Computed values

Within RPBE//r2SCAN+rVV10, the removal of one surface atom as TiF4(g) on fluorinated anatase TiO2 (001) surface (4.7 terminal F/nm²) with 3.1 HF/nm² adsorbed (1.28 nm² cell) (remark: not checked against measurements; a rebuilt layer, which a real surface needn't reach; an upper bound) is found to have a removal energy at the easiest site found, with any ligands taken from the surface of 1.00 eV. Within r2SCAN, a Zn atom (bonded to 4 O; 2.35 Å from the defect) at interstitial H (charge -1; as a hydroxyl; nearest metals Zn at 2.2 Å, Zn at 2.4 Å, Zn at 2.5 Å, In at 2.7 Å and In at 2.7 Å) in amorphous oxide of In and Zn in the atomic ratio 1:2 (remark: such values missed their lab check; a learned potential made the glass; metals trap two of the electrons, and in HSE06 such forms are almost never as stable as charge +1; includes a lasting rearrangement of the glass) is found to have a ⁶⁷Zn quadrupolar coupling constant C_Q of -10.3 MHz and a quadrupolar asymmetry parameter η_Q of 0.58. Within RPBE, bismuth at the coincidence-lattice interface between the (111) face of Cu and the (0001) face of Ti (one solute atom per 0.66 nm², matched at 4:3 surface cells, rotated by 30°, Ti strained by -0.6% and -0.6%) (remark: the same calculation in r2SCAN missed its lab check; an idealized interface, with no sites tried inside the Ti; the conductor would break within itself first) is found to have a solute-induced change in the work of separation per solute atom in the Rice-Wang model, solute on the Ti side after fracture (negative = embrittling) of -2.49 eV. gaseous SnMe3(CH2tBu) (name: trimethyl(neopentyl)tin) was studied in binary-encounter-Bethe (BEB) theory on G0W0 levels//ωB97X-D3(BJ) (remark: not checked against measurements), where its electron-impact TICS at 70 eV equals 29.1 Å², its electron-impact TICS at 100 eV equals 27.9 Å², its electron-impact TICS at 200 eV equals 21.5 Å², its electron-impact TICS at 500 eV equals 12.3 Å² and its electron-impact TICS at 1000 eV equals 7.40 Å². Within r2SCAN, C on Al's site next to Ca on Al's site in α-Al2O3 (R-3c) (charge 0) (remark: such values missed their lab check) is found to have an O 1s binding energy shift relative to defect-free bulk in the initial-state approximation (single atom 0.9 Å from the defect centre) of 1.93 eV, an O 1s binding energy shift relative to defect-free bulk in the initial-state approximation (single atom 1.9 Å from the defect centre) of 2.44 eV, an O 1s binding energy shift relative to defect-free bulk in the initial-state approximation (single atom 2.2 Å from the defect centre) of -0.40 eV, an O 1s binding energy shift relative to defect-free bulk in the initial-state approximation (single atom 2.4 Å from the defect centre) of -0.51 eV, an initial-state ΔE_B(O 1s), defective minus perfect crystal, for a single atom 2.7 Å from the defect centre (lower signed value of 2 site types there) of -1.07 eV and an initial-state O 1s core-level binding energy shift relative to the pristine crystal for an atom 2.7 Å from the defect center (higher value of 2 inequivalent site types at that distance) of 2.71 eV. Within PBE0-D3(BJ) on r2SCAN+rVV10 geometries, the reaction Si-O + H2S → Si-SH + H-O of one molecule with one Si-O bond in p-OSG (SiCOH) with 2 CH3 per 3 Si (cell composition Si27C18O45H54) (at one 1.61 Å bond picked as typical, with the attacked Si bonded to 4 O, and the leaving O to 2 Si at an angle of 149° to the bond) (remark: barely checked against measurements; the glass is a bond-switching model; probably about 0.2 eV too low, to judge by coupled cluster on molecules) is found to have an energy of the transition state with respect to the separated reactants (free molecule and glass) of 1.84 eV and an activation energy relative to the molecule's lowest-energy state next to the bond of 2.29 eV. Within DD-PBE0 on HSE06 geometries, N on O's site next to interstitial H in HfO2 (Pca21) (charge +1, spin 1/2, on the O site with 3 Hf at a mean 2.10 Å, about C1 symmetry, nucleus: Hf with 6 O at 2.03 to 2.25 Å and 1 N at 2.22 Å, 2.22 Å from the atom with the most spin) (remark: this charge is never the stable one; the electron may be partly the host's own) is found to have a site spin magnetisation (Voronoi-cell integration) of -0.005 electrons. The V_N–B complex in TiAlN2 (I41/amd) was studied in r2SCAN (remark: not checked against measurements), where its log10 of the vacancy concentration per host atom required to trap 50% of the B at 100 °C equals -83.6, its log10 of the vacancy concentration per host atom required to trap 50% of the B at 400 °C equals -46.2 and its log10 of the vacancy concentration per host atom required to trap 50% of the B at 800 °C equals -28.9. Cu interstitial near the amorphous Al2O3/amorphous InGaZnO4 interface (1.2 Å into the amorphous InGaZnO4 from interface 1, bonded to 4 O at charge +3, bonded to 3 O at charge +1) was studied in r2SCAN (remark: one site in one model; shallow levels aren't counted), where its stable charge state at the VBM of amorphous InGaZnO4 equals 2 e and its stable charge state at the CBM of amorphous InGaZnO4 equals 1 e. O_i in a-InGaZnO4 (quench rate 270 K/ps) (at a site where it rests at charge 0 as a peroxide ion, with O bonded to Zn at 2.00 Å, In at 2.09 Å, and O bonded to In at 2.12 Å, Zn at 2.27 Å, Zn at 2.32 Å) was studied in HSE06 (remark: a learned potential made the glass; not checked against measurements, and a related check on crystals missed; one site in one model; includes a lasting rearrangement of the glass), where its transition level ε(0/-2) measured from the VBM equals 0.97 eV. Within optB86b-vdW on r2SCAN geometries, Ca_Os in Os (osmium) (P63/mmc) (remark: not checked against measurements) is found to have a Ca defect formation energy (reference: elemental bulk Ca) of 2.98 eV. Within LDA, the NbOI2-type TiOBr2 monolayer (in a form with the cell's two metals shifted opposite ways, on its own relaxed lattice) (remark: not checked against measurements) is found to have an energy difference ΔE (this structure minus the polar one) of 4.82 meV per 8-atom cell. Within r2SCAN+rVV10, the reaction Zn-O + NH3 → Zn-NH2 + H-O of one molecule with one Zn-O bond in amorphous-phase ZnSnO3 (at one 1.92 Å bond picked for a low transition state, with the attacked Zn bonded to 4 O, and the leaving O to 2 Zn and 1 Sn at angles of 123° and 125° to the bond, with the molecule beside it, before it reacts) (remark: a learned potential made the glass; other bonds change too) is found to have a Bader charge on Zn at the site of attack of 1.29 e, a Bader charge of the leaving oxygen of -1.28 e, a Bader charge q of the N from the incoming molecule of -1.39 e and a transferred-H Bader charge of 0.47 e. Within rev-vdW-DF2, solid Cr(C5H7O3)3 (C5H7O3 has SMILES COC(=O)C=C(C)[O-]) (molecular crystal, space group P-1, 2 formula units per primitive cell, hypothetical packing copied from the Al analogue) is found to have an average Cr–O bond length of 1.962 Å, an intermolecular d_min(O···H) of 2.36 Å, a closest approach of hydrogen atoms in different molecules of 2.22 Å, an intermolecular d_min(C···H) of 2.86 Å and an intermolecular d_min(Cr···C) of 4.38 Å. a single Mo adatom on the Cu(100) surface whose outermost layer is one-quarter Cr was studied in transition-state theory on r2SCAN+rVV10 with PBEsol's prefactor (remark: not checked against measurements; the program warned about an electronic state; functionals disagree on its spin; the added element's arrangement is assumed; the prefactor is assumed, and may be tenfold off), where its adatom-surface atom exchange rate per path at 25 °C equals 170 s⁻¹, its adatom-surface atom exchange rate per path at 100 °C equals 25000 s⁻¹, its adatom-surface atom exchange rate per path at 250 °C equals 7.2e+06 s⁻¹ and its adatom-surface atom exchange rate per path at 400 °C equals 1.7e+08 s⁻¹. Within r2SCAN, Mo interstitial in a-SiO2 (charge 0, mean over cells) (remark: a learned potential made the glass; charge or spin leaves the guest in some cells; an electronic state is unsure) is found to have a distortion energy of the amorphous matrix at the saddle point for migration of 0.77 eV. A Ta atom (in C12H29N3Ta; bonded to 3 N, and to 2 O of the surface) of the adsorbed product of the step O-H* + Ta(NtBu)(NEt2)3 → O-Ta(NtBu)(NEt2)2* + HNEt2 on hydroxylated hexagonal La2O3(0001), with 10.0 OH per nm² (coverage 0.83 per nm²) was studied in r2SCAN ΔSCF on r2SCAN+rVV10 geometries (remark: its lab check passed, but had no case like this; one of several forms of this termination; the surface is metastable, as it has a lower form; its calibration, in a metal, may not carry over; the product may have lower forms; a little less sure, as it converged slowly; less sure for a transition metal in a compound), where its E_B(Ta 4f7/2) (adsorbate-free surface E_vac = 0, calibrated to one experimental line) equals 27.76 eV. the gas-phase abstraction Rh(acac)(cod) + CH3 → Rh(cyclo[CH2CH2CHCHCH2CHCHCH])(acac) + CH4 (acac: acetylacetonate, cod: 1,5-cyclooctadiene) was studied in ωB97X-D3(BJ), where its ΔS‡(298 K, 1 bar) relative to separated reactants on the doublet surface equals -130.2 J/(mol K) and its change in zero-point energy on going from the free reactants to the doublet transition state equals -3.4 kJ/mol. Within LC-ωPBE-D3(BJ)/SMD//B3LYP-D4, the Si-N cleavage reaction in silicon nitride wet etching by aqueous OH⁻ (model cluster Si(NH2)2F-NHSiH3) (6 further explicit waters, etchant at 1 mol/L, associative path) (remark: this method missed its lab check; ωB97M-V's Si-N barriers are far below those from measured etch rates) is found to have a free energy of activation ΔG_act (25 °C, max. rise from reactants or any prior minimum) of 51.3 kJ/mol and a log10 of the Eyring rate constant per bond (s⁻¹) at 25 °C and 1 M etchant of 3.8. Within transition-state theory with Eckart tunneling on ωB97M-V//ωB97X-D3(BJ), the gas-phase protolysis MoHCp2(OH) + H2O → MoCp2(OH)2 + H2 (remark: this method missed its lab check on rates) is found to have a log10 of the bimolecular rate constant in cm³/(molecule·s) at 100 °C (high-pressure limit) of -39.9, a log10 of the bimolecular rate constant in cm³/(molecule·s) at 200 °C (high-pressure limit) of -34.3, a log10 of the bimolecular rate constant in cm³/(molecule·s) at 300 °C (high-pressure limit) of -30.6 and a log10 of the bimolecular rate constant in cm³/(molecule·s) at 400 °C (high-pressure limit) of -27.9. The recoil ejection of NH from the surface of β-Si3N4 (0001) with surface densities of 6.0 F and 6.0 NH per square nanometre (kick 25° from the outward normal at a random open azimuth to the group NH as a whole, which has 2 N-Si bonds to the surface and whose N lies 1.32 Å below the highest atom, 1.50 nm² cell at 0 K, one trajectory after a recoil of 11.47 eV) was studied in r2SCAN molecular dynamics, where its force pulling the NH fragment back toward the surface at 5.43 fs equals 7.87 eV/Å, its force pulling the NH fragment back toward the surface at 11.43 fs equals 4.54 eV/Å, its force pulling the NH fragment back toward the surface at 20.79 fs equals 1.89 eV/Å, its force pulling the NH fragment back toward the surface at 32.24 fs equals -0.47 eV/Å, its force pulling the NH fragment back toward the surface at 42.5 fs equals -0.30 eV/Å and its force pulling the NH fragment back toward the surface at 53.44 fs equals 0.00 eV/Å. Within r2SCAN, an O atom (bonded to 2 Ga and 2 Zn at 1.90 to 2.09 Å) in amorphous oxide of Ga and Zn in the atomic ratio 2:1 (defect-free, quenched sample 8) (remark: such values missed their lab check; a learned potential made the glass) is found to have a ¹⁷O quadrupole coupling constant (C_Q) of -2.09 MHz and a quadrupolar asymmetry parameter η_Q of 0.84. Within HSE06 on r2SCAN geometries, Si3Ge:Cd (P-4m2, [Cd] = 7.5×10²⁰ cm⁻³, 6.25% of Ge sites) (ordered alloy, periodic array of neutral dopants, at the undoped r2SCAN lattice, no spin-orbit coupling) (remark: not checked against measurements; its carriers are neither clearly free nor bound; the valence band edge is ill-defined) is found to have a calculated band-centre energy of the second-lowest minority-spin gap-state band, referenced to the VBM of 0.42 eV, a calculated second-lowest minority-spin in-gap impurity band bottom relative to the VBM of 0.19 eV, a calculated upper band edge of the second-lowest minority-spin defect band in the gap, relative to the valence band top of 0.56 eV, an occupation fraction of the 2nd-lowest minority-spin gap-state band of 6 %, a fraction on Cd of the second-lowest minority-spin impurity band in the band gap of 15 % and a contribution from atoms neighbouring the Cd impurity to the second-lowest-lying minority-spin defect band in the gap of 27 %. Within LDA, baddeleyite-type (P21/c) Hf0.5Zr0.5O2 with 1.56% of O sites left empty and no charge compensation of the vacancies (clamped to the polar phase's (001) plane at +2% biaxial strain, in its own lowest orientation, one quasi-random Hf16Zr16O63 cell) (remark: not checked against measurements) is found to have an energy relative to the polar orthorhombic Pca2_1 film of -68.7 meV per formula unit.